DFT results

Compound  System  Functional  Remark  Result
gallium arsenide (GaAs)  vacancy-H pair (V_As–H_i), total magnetic moment 1 μB for q = +1 and 0 μB for q = 0  HSE06 hybrid DFT  one charge is never the lowest (negative U)  transition level above valence band (+1/0) 0.30 eV; transition level below conduction band (+1/0) 1.05 eV
post-reaction complex of the ligand exchange SnCl2 + Al(C2H5)3 → Sn(C2H5)Cl + Al(C2H5)2Cl in the gas phase  singlet state  PBE0-D3(BJ)//ωB97X-D3(BJ)  not checked against measurements  enthalpy at 298 K relative to the separated reactants -151.3 kJ/mol
half-reaction [Sn(C6H5O7)(OH)2(H2O)]⁻(aq) + 2 H⁺(aq) + 2 e⁻ → [Sn(C6H5O7)(H2O)]⁻(aq) + 2 H2O  ligand, in any protonation state: citrate  r²SCAN-D4/SMD//B3LYP-D4 with no outer waters  the same calculation in ωB97M-V/SMD missed its lab check; the method's mean absolute error on like measurements is 0.26 V  standard reduction potential vs SHE 0.17 V
ionizing collision of an electron with a free WF5(NiPr2) molecule producing WF4(NiPr2) + F⁺ + 2e  -  B2GP-PLYP-D3(BJ)//ωB97X-D3(BJ)  not checked against measurements  thermochemical threshold energy at 0 K 21.86 eV
gas-phase protolysis SiH(N(CH3)2)3 + PH3 → CH3N(CH3)Si(N(CH3)2)(PH2)N(CH3)CH3 + H2  -  PBE0-D3(BJ)//ωB97X-D3(BJ)  the same calculation in ωB97M-V missed its lab check on activation energies  activation enthalpy at 298 K (from separated reactants, singlet path) 221.4 kJ/mol
N_O-H complex near the a-Al2O3/a-In3GaZn2O8 interface  6.9 Å into the a-In3GaZn2O8 from interface 1  TASK  one site in one model; a metastable level in HSE06; the glass itself may hold the carrier; includes a wider rearrangement of the stack; an unsure charge correction; its depth differs with its charge; the same calculation in HSE06 missed its lab check  transition level above valence band of amorphous In3GaZn2O8 (+5/+4) 1.54 eV
Si vacancy with added H near the interface of nitrided SiO2 on 4H-SiC(11-20)  2.2 Å into the 4H-SiC from interface 1  r2SCAN meta-GGA  one site in one model; the defect moves or rebonds away from this site; the passivant doesn't stay bonded at the defect; its rebonding leaves an atom further out short of a bond; its depth differs with its charge; not checked against measurements  binding energy (positive if bound) relative to a free H atom (Fermi level at the VBM of 4H-SiC) 2.77 eV
amorphous oxide with a metal composition of In:Ga:Zn = 2:3:1  In atom (with a share of the trapped electrons; neighbours O at 2.12, 2.13, 2.15 and 2.16 Å; nearest metal In at 2.84 Å; 2.08 Å from the defect) at an O vacancy (charge 0; the missing O was bonded to 3 In; nearest metals In at 1.4 Å, In at 2.1 Å, In at 2.2 Å, Ga at 3.1 Å and Zn at 3.3 Å)  LAK on r²SCAN geometries  such values missed their lab check, which had only other elements; a learned potential made the glass  quadrupole coupling C_Q of ¹¹⁵In -160 MHz; field-gradient asymmetry η 0.82
clean monoclinic HfO2(-111) slab  C atom (in C3H5O2; bonded to 3 H and C) of reacted EtCOOH (split into C3H5O2 (on Hf) and H (on O)), at a coverage of 0.76/nm²  HSE06 ΔSCF on r²SCAN+rVV10 geometries  its lab check passed, but had no case like this; other products may be lower  core-level C 1s binding energy (from the vacuum level of the adsorbate-free surface, calibrated to one measured line) 290.21 eV
otherwise H-covered Si(110)  band of the symmetric C-H stretch of CH3 bonded to Ga (mixed with the symmetric C-H stretch of CH3 bonded to Si; 2 modes per cell) at the reacting site after the step Ga(CH3)3(g) → Ga(CH3)2* + CH3* (at two bonded surface atoms (bare Si and bare Si)), 1.3 nm² cell  DFT (PBEsol)  not checked against measurements; the product may have lower forms  infrared intensity (per cell, field normal to the surface) 4.9 km/mol
regular As-As bond near the Al2O3/As-terminated GaAs(001) interface  1.0 Å into the GaAs from interface 1, the upper As-terminated (001) face of GaAs against Al2O3, at a site bonded to 1 As + 2 Ga, Fermi level at the VBM of GaAs  r2SCAN meta-GGA  one site in one model; not checked against measurements  formation energy from the neutral site as built (charge 0) -0.02 eV; formation energy from the neutral site as built (charge -1) 1.21 eV
a single Mn adatom on Mo(110) under 3% of biaxial tension  -  DFT (PBEsol)  the same calculation in r2SCAN+rVV10 missed its lab check on metal adatoms  adsorption energy from the free atom (negative if bound) -3.714 eV